Computed values

formula	case	theory	remark	result
m-ZrO<sub>2</sub> (001) slab in vacuum (P21/c, 6 cation layers)	2×1 cell, bare, doped with 2 Dy for Zr and 1 O vacancy per 54 Å² cell, dopants in the outermost cation layer	one-shot HSE06 on r²SCAN+rVV10 orbitals and geometries	not checked against measurements; the k-mesh can miss a band edge; 4f levels left out	dopant-side surface ionization potential 7.45 eV; IE (face away from the dopants) 8.57 eV; EA (surface nearest the dopants) 2.28 eV; electron affinity χ on the far side of the film 3.40 eV; computed band gap (counting any surface states) 5.2 eV
c-ZrO<sub>2</sub> (111) slab in vacuum (Fm-3m, 5 cation layers)	with 2 H2O taken up on each face per 45 Å² cell	r²SCAN+rVV10	not checked against measurements; the film left that phase as it relaxed, and what it became depends on the search; sensitive to the arrangement of H; the k-mesh can miss a band edge	E<sub>vac</sub> − E<sub>VBM</sub> averaged over both surfaces 6.90 eV; electron affinity E<sub>vac</sub> − E<sub>C</sub> (avg. of both sides) 2.20 eV